- monoclinic LaVAs₂Cl₂ in Pm, #6: PBE+D3(BJ) electron effective mass 0.60 m0
- Hf2WTiO8 in Cmm2, -3.6% uniaxial strain along [001], other dimensions held: PET-OMat-S (machine-learned potential) E_strain 20.97 meV per atom, axial stress under uniaxial loading (tensile positive) -15.60 GPa
- monoclinic CdSiO₃ in C2/m, #12, -1.5% biaxial strain in the (100) plane: DFT-PBE electron effective mass 0.35 m0
- Hf3GeO8 in P4/mmm: DFT-PBE mass density 9.612 g/cm^3, mean nearest-neighbor separation 2.171 angstrom, lattice constant a 3.557 angstrom, lattice constant c 10.05 angstrom, avg. NN distance at the Ge site (8 neighbors) 2.151 angstrom
- VSeTe, isolated sheet, +1% uniaxial strain along a shortest lattice vector: DFT-PBE (remark: doubtful: the gap is so narrow that the bands may be inverted) electron effective mass 0.51 m0
- ordered In₀.₇₅Ga₀.₂₅Se, isolated sheet: DFT-PBEsol (remark: doubtful) E_vac − E_VBM 6.02 eV
- Cu2GaAlTe4 in I-4: DFT (LDA) (remark: doubtful: it includes the strain energy of another functional's geometry) formation energy -0.25 eV per atom
- trigonal AlB₂PAs₂ in P3m1, #156: MACE-MPA-0 (machine-learned potential) compression modulus 87 GPa
- PbBi2Te4 in I-4m2: GFN1-xTB (tight binding) volume 32.3 Å^3/atom
- rhombohedral YInN₂ in R3̄m, #166: DFT-PBEsol static dielectric constant ε_0 36.4
- BiSbSeTe₂, isolated sheet, +1% biaxial strain in its plane: r2SCAN+D3(BJ) computed lowest direct bandgap 1.213 eV
- tetragonal CSi₉ in I4̄m2, #119: PW91 (remark: doubtful) density of states within about 0.2 eV of the Fermi energy 0.032 states/eV per atom
- trigonal YAl₃Ga₂N₆ in P3m1, #156, -2.4% biaxial strain in the (0001) plane: DFT-PBEsol computed lowest direct bandgap 0.734 eV
- tetragonal ordered Ga₀.₆Al₀.₄As₀.₆Sb₀.₄ in I4̄m2, #119, at 3 GPa: DFT-PBE lowest zone-center optical phonon frequency (negative if imaginary) 47.24 cm^-1
- trigonal SrCd₂As₂ in P3̄m1, #164, +1.2% biaxial strain in the (0001) plane: DFT-PBEsol E_strain 2.329 meV per atom, average in-plane normal stress (+ tensile, − compressive) 1.369 GPa
- trigonal TiTaNbN₃ in P3m1, #156: PET-OMat-S (machine-learned potential) (remark: without LO-TO splitting) highest optical phonon frequency at Γ 537 cm^-1
- orthorhombic Ge₅C₃ in Amm2, #38, at 5 GPa: DFT-PBE (remark: doubtful) lattice constant a 3.281 angstrom, lattice constant c 10.25 angstrom
- rhombohedral Al₂NP in R3m, #160: optB86b-vdW volume 15.1 Å^3/atom
- tetragonal ordered Si₀.₅Ge₀.₂₅Sn₀.₂₅ in P4̄m2, #115, +1.2% biaxial strain in the (001) plane: DFT (LDA) relative change in the (001) interplanar spacing -1.000 %
- orthorhombic Y₃NiB₄ in Immm, #71: DFT-PBE largest atomic spin magnetic moment 0.000 Bohr magnetons
- rhombohedral Li₄MnCo₃O₈ in R3̄m, #166: DFT-r2SCAN (remark: doubtful: the run may have ended in a false, metastable or unconverged electronic or spin state) largest atomic spin magnetic moment 2.847 Bohr magnetons
- Sr2AlBiO6 in Fm-3m, at 6 GPa: DFT-r2SCAN volume 12.1 Å^3/atom
- trigonal PbSi₃C₂Ge₂ in P3m1, #156: GFN1-xTB (tight binding) density of states within about 0.2 eV of the Fermi energy 0.223 states/eV per atom
- HfZrO4 in P-4m2, +3.6% biaxial strain in the (001) plane: DFT-PBE lattice constant a 3.742 angstrom, lattice constant c 5.198 angstrom, mass density 7.614 g/cm^3, mean nearest-neighbor separation 2.111 angstrom, shortest center-to-vertex distance in the Zr coordination polyhedron 2.114 angstrom, d_max from Zr to its first coordination shell 2.114 angstrom